crystal; system; functional; remark; adsorption energy, defined as E(adsorbate/surface) − E(surface) − E(free adsorbate) [eV]
SiH2 adsorbed on single-layer MoS2 without a substrate; non-dissociative adsorption, θ = 0.72 nm⁻²; HSE06-D3//r2SCAN+rVV10; not checked against measurements; -1.36